Calculated properties

crystal & space group & observed & method & result \\
\hline
Na3Li3Fe2F12 fluoride garnet & - & - & r2SCAN+U & first moment of the normalized sodium partial phonon density of states 169 1/cm; first moment of the normalized lithium partial phonon density of states 457 1/cm; first moment of the normalized iron partial phonon density of states 282 1/cm; first moment of the normalized fluorine partial phonon density of states 280 1/cm \\
Mg2Rh3O8 & #12 & - & r2SCAN & first moment of the normalized magnesium partial phonon density of states 294 1/cm; first moment of the normalized rhodium partial phonon density of states 250 1/cm; first moment of the normalized oxygen partial phonon density of states 450 1/cm \\
FeV2O4 & #88 & - & r2SCAN+U & first moment of the normalized iron partial phonon density of states 184 1/cm; first moment of the normalized vanadium partial phonon density of states 289 1/cm; first moment of the normalized oxygen partial phonon density of states 447 1/cm \\
NiCoGeO4 & #74 & - & r2SCAN+U & first moment of the normalized nickel partial phonon density of states 230 1/cm; first moment of the normalized cobalt partial phonon density of states 224 1/cm; first moment of the normalized germanium partial phonon density of states 293 1/cm; first moment of the normalized oxygen partial phonon density of states 473 1/cm \\
TiRhSi & #62 & - & r2SCAN & first moment of the normalized titanium partial phonon density of states 199 1/cm; first moment of the normalized rhodium partial phonon density of states 171 1/cm; first moment of the normalized silicon partial phonon density of states 339 1/cm \\
Ca2FeTaO6 & #14 & - & r2SCAN+U & first moment of the normalized calcium partial phonon density of states 211 1/cm; first moment of the normalized iron partial phonon density of states 248 1/cm; first moment of the normalized tantalum partial phonon density of states 180 1/cm; first moment of the normalized oxygen partial phonon density of states 421 1/cm \\
K6CdF8 & #225 & - & r2SCAN & first moment of the normalized potassium partial phonon density of states 137 1/cm; first moment of the normalized cadmium partial phonon density of states 132 1/cm; first moment of the normalized fluorine partial phonon density of states 214 1/cm \\
Ba2LaTaO6 & #14 & - & r2SCAN & first moment of the normalized barium partial phonon density of states 92 1/cm; first moment of the normalized lanthanum partial phonon density of states 147 1/cm; first moment of the normalized tantalum partial phonon density of states 173 1/cm; first moment of the normalized oxygen partial phonon density of states 350 1/cm \\
HoCr2Si2 & #139 & - & r2SCAN & first moment of the normalized holmium partial phonon density of states 109 1/cm; first moment of the normalized chromium partial phonon density of states 213 1/cm; first moment of the normalized silicon partial phonon density of states 314 1/cm \\
Ba2SnSb2 & #36 & - & r2SCAN+rVV10 & first moment of the normalized barium partial phonon density of states 76 1/cm; first moment of the normalized tin partial phonon density of states 102 1/cm; first moment of the normalized antimony partial phonon density of states 95 1/cm \\
Ti2Ru3Sb2 & #160 & - & r2SCAN & first moment of the normalized titanium partial phonon density of states 230 1/cm; first moment of the normalized ruthenium partial phonon density of states 186 1/cm; first moment of the normalized antimony partial phonon density of states 164 1/cm \\
NaLiSiF6 & P312 & - & r2SCAN & first moment of the normalized sodium partial phonon density of states 187 1/cm; first moment of the normalized lithium partial phonon density of states 375 1/cm; first moment of the normalized silicon partial phonon density of states 567 1/cm; first moment of the normalized fluorine partial phonon density of states 359 1/cm \\
Na2SrP4O12 & #125 & - & r2SCAN & first moment of the normalized sodium partial phonon density of states 177 1/cm; first moment of the normalized strontium partial phonon density of states 144 1/cm; first moment of the normalized phosphorus partial phonon density of states 634 1/cm; first moment of the normalized oxygen partial phonon density of states 526 1/cm \\
MgV2O4 & #8 & - & r2SCAN+U & first moment of the normalized magnesium partial phonon density of states 350 1/cm; first moment of the normalized vanadium partial phonon density of states 288 1/cm; first moment of the normalized oxygen partial phonon density of states 448 1/cm \\
Ba2YCu3O7 & #47 & Debye temperature 400 K (calorimetric, nominal O7-δ) & r2SCAN & average phonon frequency 269 1/cm; Debye temperature θD from the average phonon frequency 517 K; largest phonon DOS gap 0 1/cm; zero-point energy 50.1 meV/atom; constant-volume specific heat (Cv, 298 K) 0.414 J/(g K) \\
C7H6N2S & #11 & - & r2SCAN+rVV10 & first moment of the normalized carbon partial phonon density of states 869 1/cm; first moment of the normalized hydrogen partial phonon density of states 1662 1/cm; first moment of the normalized nitrogen partial phonon density of states 775 1/cm; first moment of the normalized sulfur partial phonon density of states 245 1/cm \\